- RhLiKCl6 (P312): r2SCAN+rVV10 volume per atom 25.6 Å^3/atom
- Tl4ZnCl6 (Cc): r2SCAN+rVV10 volume per atom 28.6 Å^3/atom
- BiPbF5 (P1): DFT-r2SCAN volume per atom 14.8 Å^3/atom
- Ru2Mg3La3 (C2/m): DFT-r2SCAN volume per atom 25.8 Å^3/atom
- Mn5Ni (Amm2): DFT-r2SCAN volume per atom 13.4 Å^3/atom
- PdCoLa2O6 (P2_1/c): r2SCAN+U volume per atom 12.4 Å^3/atom
- TaPdGe (Pnma): DFT-r2SCAN volume per atom 15.8 Å^3/atom
- Ba5Sb9 (Fdd2): r2SCAN+rVV10 volume per atom 37.6 Å^3/atom